Simulation summary

With r²SCAN, we obtain for GaNbWO6 (P4/nmm) a mean atomic volume of 13.7 Å³/atom. Calculations on ZrRuSb (F-43m) with r²SCAN yield a mean atomic volume of 21.0 Å³/atom. Calculations on Hf20Zr6CoC27 (#225) with r²SCAN yield a mean atomic volume of 12.5 Å³/atom. With r²SCAN, we obtain for Fe3Co2Si2 (#115) a mean atomic volume of 11.7 Å³/atom.